## a shorted capacitor of tetragonal (P4mm) PbZr0.5Ti0.5O3 (001) between Rh(001) electrodes, 17 cation planes thick, ending in PbO, ordered alloy, fcc Rh strained to fit the film, single domain
LDA on r2SCAN+rVV10 geometries results
remark: the same calculation in HSE06 missed its lab check; the electrode is strained by up to 6.0%; an interface reacted
electron barrier (interface that the polarization points away from): 0.97 eV
electron barrier (interface that the polarization points toward): 0.99 eV
hole barrier (interface that the polarization points away from): 1.36 eV
hole barrier (interface that the polarization points toward): 1.34 eV

## CpZrCl3(ads) + Al(CH$_{3}$)$_{2}$(ads) → CpZrCl2(ads) + Al(CH$_{3}$)$_{2}$Cl(ads) on Al-terminated D0_23 ZrAl$_{3}$(110)
r2SCAN+rVV10//rev-vdW-DF2 results
remark: this method puts whole depositions too far uphill
reaction energy (each species adsorbed separately): -0.56 eV